| formula | case | functional | remark | core-level C 1s binding-energy shift (relative to C bonded to 3 H and C in gaseous SiHMe(OEt)2) [eV] | initial-state part of the C 1s shift (relative to C bonded to 3 H and C in gaseous SiHMe(OEt)2) [eV] | final-state (screening) part of the C 1s shift (relative to C bonded to 3 H and C in gaseous SiHMe(OEt)2) [eV] |
|---|---|---|---|---|---|---|
| a-SiO<sub>2</sub> (4.1 OH/nm²) | C atom (in C3H9OSi; bonded to 3 H and C) of the adsorbed product of the step O-H* + SiHMe(OEt)2 → O-SiHMe(OEt)* + EtOH, 0.69 nm⁻² coverage | r2SCAN ΔSCF on r2SCAN+rVV10 geometries | not checked against measurements; one small patch, and a learned potential made the glass; the surface is metastable, as it has a lower form; the product may have lower forms | -0.17 | 0.54 | -0.71 |